Calculated properties

Compound; Space group; Theory; Cell length a [angstrom]; c lattice constant [angstrom]; Mass per unit volume [g/cm³]; Mean nearest-neighbour (NN) spacing [angstrom]; min. internuclear distance [angstrom]
Cs2IrCl4Br2; I4/mmm; r²SCAN; 7.570; 9.906; 4.445; 2.666; 2.347